Ge<sub>3</sub>O<sub>4</sub> (Pbam) / HSE06 / electronic dielectric constant 4.83 / refractive index 2.20 / birefringence δ 0.358 / normal-incidence reflectivity from ε<sub>∞</sub> 0.140 / electronic part of the polarisability (α<sub>el</sub>) 12.1 Å³ per formula unit